DFT results

formula, space group, system, method, calculated band gap E_g [eV]
ordered Mg0.5Zn0.5WO4, No. 3, -, HSE06@PBE, 5.0
YV2CoH6, No. 38, -, DFT (LDA), 0.0
Li2H6SeSO10, No. 1, "+1.6% biaxial strain parallel to (010), zero out-of-plane strain", HSEsol, 6.0
CuIn3As2Se2, P-4m2, +3% uniaxial strain along [110], DFT-r2SCAN, 0.0